DFT results

Ti<sub>2</sub>Nb<sub>3</sub>CN<sub>4</sub> (space group Immm), (010) in-plane biaxial strain of +1.2%; PET-OMAD-S (machine-learned potential); V/N 10.4 Å³/atom